Simulation summary

When PtSn4 in Ccce (r2SCAN structure, axes c < a < b) is calculated with LAK + Boltzmann transport with a constant relaxation time (remark: the same calculation in r2SCAN missed its lab check on Hall coefficients for a constant mean free path; a component's sign depends on the scattering that is assumed), the 295 K ordinary Hall coeff. (low field, B along a, − for electrons, + for holes) is 4.58 ×10⁻¹⁰ m³/C, the weak-field ordinary Hall coefficient at 295 K with the magnetic field along the b axis is 11.3 ×10⁻¹⁰ m³/C, the normal Hall coefficient at 295 K in a weak magnetic field parallel to c (negative for n-type conduction) is 14.5 ×10⁻¹⁰ m³/C and the ordinary ⟨R_H⟩ (295 K, B → 0, orientation average) is 10.1 ×10⁻¹⁰ m³/C.